With r2SCAN+D3(BJ)-ATM, we obtain for CsNbO3 (cesium niobate) [R3m, No. 160] an electron effective mass of 1.62 m0. Calculations on Ta2MoO8 [Cmm2] (+0.8% biaxial strain in the (100) plane) with DFT (PBEsol) yield a volume per atom of 14.0 Å^3/atom. With PBE0, we obtain for CuBiO2 [P21/m] (-2.25% biaxial strain in the (001) plane, other dimensions held) (remark: doubtful: the step to a band edge, which was taken from another method's bands, may not hold here) a theoretical energy band gap of 2.37 eV. Calculations on MoNi3 [Pmmn, No. 59] with DFT (PBEsol) yield a bulk elastic modulus of 260 GPa. With r2SCAN+D3(BJ), we obtain for MgHfO3 (magnesium hafnate) [P4mm, No. 99] an electron effective mass of 0.42 m0. Calculations on AlRu7 [P2/m, No. 10] (on the lattice of AlCu7) with r2SCAN meta-GGA yield a theoretical energy band gap of 0.00 eV. With DFT (PBEsol), we obtain for HFeOSe [Pm] (-1% biaxial strain in the (010) plane) (remark: doubtful) a DOS spin polarization near EF of -17.81 %. Calculations on Cr4PdAlS8 [F-43m, No. 216] (spins parallel) with DFT (PBEsol) yield a magnetic moment of 0.79 μ_B/atom. Calculations on AuCu5 [P-62m] with HISS yield a theoretical energy band gap of 0.00 eV. Calculations on Nb4ZrSTe9 [Cm, No. 8] with r2SCAN+rVV10 yield a volumetric mass density of 6.642 g/cm³, a nearest-neighbor distance averaged over all atoms of 2.713 Å, a cell length a of 23.40 Å, a b-axis length of 3.715 Å, a c-axis lattice parameter of 9.517 Å and an interaxial angle β in the conventional cell of 96.69 degrees. With PBEsol+DMFT, we obtain for Ti3Cu4 [I4/mmm, No. 139] (-2.4% biaxial strain in the (001) plane) a max. long-lived d moment (PM state) of 0.388 Bohr magnetons, a maximum equal-time d-shell moment of 1.702 Bohr magnetons and a mass enhancement factor of 1.311. Calculations on Hf3S2SeTe3 [R3] with r2SCAN+D3(BJ) (remark: doubtful) yield a strong-absorption edge at α = 10 × 10⁴ cm⁻¹ of 1.317 eV. Calculations on Ag3SO4F [P-43m, No. 215] (-3.6% biaxial strain in the (001) plane) with HLE17 yield an electron effective mass of 0.51 m0. With DD-PBE0, we obtain for SnBrI [Pnma] (+1% biaxial strain in the (001) plane) a theoretical energy band gap of 3.15 eV. With DFT (PBEsol), we obtain for CsRbSn2O3 [R-3m] (remark: doubtful) an average high-frequency dielectric constant of 5.131 and an orientationally averaged refractive index in the long-wavelength limit of 2.265. Calculations on MgZr4N5 [Immm, No. 71] with DFT (PBEsol) yield a density of states within about 0.2 eV of the Fermi energy of 0.240 states/eV per atom, a VRH shear modulus G of 167.0 GPa, a Young's modulus E in the Hill approximation of 407.6 GPa, a Poisson's ratio (Hill) of 0.220, an isotropic aggregate VP of 8.400 km s⁻¹ and a transverse elastic wave velocity in the polycrystal of 5.030 km s⁻¹. Calculations on Ag7Sn2 [P-3m1, No. 164] (on the lattice of Ag7Al2) with MS0 yield a theoretical energy band gap of 0.00 eV. Calculations on Ti2CGe MAX phase [P63/mmc, No. 194] with PET-OMat-S (machine-learned potential) yield a volume per atom of 13.4 Å^3/atom. With r2SCAN meta-GGA, we obtain for thoreaulite (Ta2SnO6) a hole effective mass (harmonic mean over directions) of 1.155 m0. With DFT (PBEsol), we obtain for MgCdZn4Te6 [P3m1, No. 156] a bulk elastic modulus of 46 GPa. Calculations on Mo2SSeTe2 [P3m1, No. 156] with rVV10 yield an elastic stiffness c44 of 14.48 GPa and a Poisson's ratio (Hill) of 0.239. With BLYP, we obtain for LaOs2Ga2C [P4/mmm, No. 123] a density of states within about 0.2 eV of the Fermi energy of 0.520 states/eV per atom. Calculations on TiPt2Al [P4/mmm, No. 123] (-3% biaxial strain in the (001) plane, other dimensions held) with PET-MAD-S 1.6 (machine-learned potential) yield a lowest zone-centre optic mode frequency (negative when imaginary) of 83.70 1/cm. Calculations on W2SSe2Te [P3m1, No. 156] with evGW0@r2SCAN yield a theoretical min. direct gap of 1.435 eV. With GW (G0W0 from PBEsol), we obtain for In5Ga3S8 [Pm] a theoretical min. direct gap of 2.182 eV. Calculations on LaNi2AsN [Cmcm] with r2SCAN meta-GGA yield a distance from Ni to its farthest first-shell neighbor of 1.955 Å. Calculations on C2H8ClNOPb [P-1, No. 2] with rVV10 (remark: without LO-TO splitting) yield a maximum zone-center phonon frequency (no LO-TO splitting) of 3089 1/cm. Calculations on Ca2TiSnPN3 [Pm, No. 6] (+1.2% biaxial strain in the (001) plane) with PET-OMAD-S (machine-learned potential) yield an E_strain of 2.572 meV/atom and a mean in-plane normal stress in the tension-positive convention of 2.312 GPa. Calculations on Ta2Zn3Al3 [Pmmm, No. 47] with revTPSS yield a density of states within about 0.2 eV of the Fermi energy of 0.328 states/eV per atom. With DFT (PBEsol), we obtain for MnGa4 [Im-3m] a formation energy from the elements of -0.21 eV atom⁻¹. Calculations on Ba2ZrTiO6 [P4/mmm, No. 123] with r2SCAN meta-GGA yield a formation energy from the elements of -3.54 eV atom⁻¹. Calculations on MgCd3Se3Te [P3m1, No. 156] with PET-OMAD-S+D3(BJ) (machine-learned potential) yield a lowest zone-centre optic mode frequency (negative when imaginary) of 22.24 1/cm.